DFT results

monoclinic CuGeF$_6$ (P2$_1$/c) / r2SCAN meta-GGA / electron effective mass along [101]: 5.8 mₑ / electron m* (∥ b): 21 mₑ / effective electron mass at 23° to the a direction: 26 mₑ
MnSeO4 (Pnma) / r²SCAN+U / effective electron mass in the a direction: 0.44 mₑ / electron effective mass along c: 0.52 mₑ / electron m* (∥ b): 0.61 mₑ
monoclinic RbSb (P2$_1$/c) / r²SCAN+rVV10 / electron m* (∥ b): 0.31 mₑ / electron effective mass perpendicular to the ab plane: 0.74 mₑ / effective electron mass in the a direction: 0.78 mₑ
monoclinic GdPrCl$_3$ (C2/m) / r²SCAN+rVV10 / electron m* (∥ b): 1.8 mₑ / electron effective mass along c: 6.8 mₑ / electron effective mass perpendicular to the bc plane: 16 mₑ
monoclinic PbK$_2$S$_2$ (P2$_1$/c) / r²SCAN+rVV10 / electron effective mass along c: 0.43 mₑ / electron m* (∥ b): 0.82 mₑ / electron effective mass perpendicular to the bc plane: 2.4 mₑ
monoclinic AuAgF$_5$ (C2/c) / r²SCAN+rVV10 / electron effective mass along c: 0.94 mₑ / electron m* (∥ b): 15 mₑ / electron effective mass perpendicular to the bc plane: 21 mₑ
KCdBr2F (P21/m) / r²SCAN+rVV10 / electron m* (∥ b): 0.33 mₑ / electron effective mass at 18° from the normal to the bc plane: 0.42 mₑ / electron m* at 18° relative to the c axis: 0.53 mₑ
trigonal CrAcGeO$_6$ (P$\bar{3}$1c) / r²SCAN+U / m$_e$* (∥ ab): 6.2 mₑ / electron effective mass along c: 2.4 mₑ